First-principles data

Task: estimate the PET-OMat-S (machine-learned potential) result for rhombohedral Cs4Cu4Tl4BiSb3 [R3m].
Answer: lowest optical phonon at the zone centre (negative if imaginary) 28.18 cm⁻¹

Q: What does hybrid DFT (HSE06) give for TlCuSe [P63/mmc]?
A: The theoretical smallest direct gap is 1.003 eV and the median energy of the optical transitions is 4.038 eV.

Q: What does hybrid DFT (HSE06) give for orthorhombic ZrTaTi6 [Amm2]?
A: The formation energy is 0.06 eV/atom.

Q: What does DFT (r2SCAN) give for rhombohedral ScTi2VO6 [R3]?
A: The density of states within about 0.2 eV of the Fermi level is 0.405 states/eV per atom, the spin polarisation near the Fermi level is 88.39 % and the largest spin moment on one atom is 2.336 μB.

Task: estimate the DFT-LDA result for BaBi2HfO6 [R3].
Answer: electron effective mass 1.01 m_e

Q: What does rev-vdW-DF2 give for monoclinic NbSnS4 [C2/m]?
A: The volume is 21.6 Å³/atom.

Task: estimate the optB88-vdW result for tetragonal CsTl2TaSe4 [I-42m] (remark: doubtful).
Answer: electron effective mass 1.21 m_e

Q: What does DFT-LDA give for monoclinic C4Te6 [P2_1/c]?
A: The theoretical smallest direct gap is 0.422 eV.